Calculated properties

Crystal & Space group & Method & Density of states effective mass for electrons m_de with the HSE06 hybrid functional [m0] \\
\hline
orthorhombic Zn₂AlO₂N & Cmc2₁, no. 36 & HSE06 with spin-orbit coupling where it matters, at 300 K & 0.30 \\
CaMgGeO4 & Pnma & HSE06 with spin-orbit coupling where it matters, at 300 K & 0.43 \\
CuTaO3 & Cmcm & HSE06 with spin-orbit coupling where it matters, at 300 K & 1.16 \\
hexagonal BaTiO3 & P63/mmc & HSE06 with spin-orbit coupling where it matters, at 300 K & 0.72 \\
tetragonal Ba₃Zr₂O₇ & I4/mmm, no. 139 & HSE06 with spin-orbit coupling where it matters, at 300 K & 1.06 \\
rhombohedral ordered In₁.₅Al₀.₅O₃ & R-3, no. 148 & HSE06 with spin-orbit coupling where it matters, at 300 K & 0.26 \\
monoclinic AlNbO₄ & - & HSE06 with spin-orbit coupling where it matters, at 300 K & 3.29 \\
Ruddlesden–Popper Ba₃Sn₂O₇ & - & HSE06 with spin-orbit coupling where it matters, at 300 K & 0.38 \\